First-principles data

| compound | symmetry | functional | result | experimental value |
|---|---|---|---|---|
| wurtzite beryllia | - | r2SCAN meta-GGA | density 3.03 g/cm³; energy above competing phases -2964 meV/atom; cohesive energy 6.30 eV/atom | density = 2.9 g/cm³ (ceramic, 99.5% BeO), cohesive energy = 1175 kJ/mol (atomization energy of the solid, per formula unit) |
| cerium copper silicide (CeCuSi2) | Cmcm | r2SCAN meta-GGA | energy of formation -0.6 eV/atom | - |
| Heusler Co2FeGa | - | r2SCAN meta-GGA | largest atomic moment 2.95 μB; magnetisation 1.32 T; size of the spin polarisation at Fermi level 6 %; lead of parallel spins over the best other order 149 meV per magnetic atom | saturation moment per atom = 1.29 μB (at 4.2 or 5 K) |
| bismuth indium sulfide (BiIn3S6) | P21/m | r2SCAN+rVV10 | density 5.60 g/cm³; cohesive energy 3.55 eV/atom | - |
| Y7V8AsO32 | I-4 | r2SCAN meta-GGA | net moment 0.0 μB/atom | - |
| BaB4Se7 | Pmn21 | r2SCAN meta-GGA | bulk modulus 56 GPa | - |
| La2Pd4GaGe3 | P-4m2 | r2SCAN meta-GGA | energy of formation -0.9 eV/atom | - |
| MgSnAsP | I212121 | the study of doping limits (r2SCAN, against HSE06's band edges) | n-type doping limit below the conduction-band bottom -0.073 eV; p-type doping limit above the valence-band top 0.55 eV | - |